{"formula": "chalcopyrite CuGaTe2", "xc": "HSE06", "cell length a [angstrom]": 6.063, "cell length c [angstrom]": 12.03, "crystallographic density D_x [g/cm3]": 5.835, "average nearest-neighbor distance ⟨d_NN⟩ [angstrom]": 2.607, "minimum first-shell coordination distance d_min of Te [angstrom]": 2.595, "longest Te–neighbour distance in the first coordination sphere [angstrom]": 2.642, "experiment": "a = 6 Å (chalcopyrite, 300 K), density = 5.99 g/cm³ (chalcopyrite)"}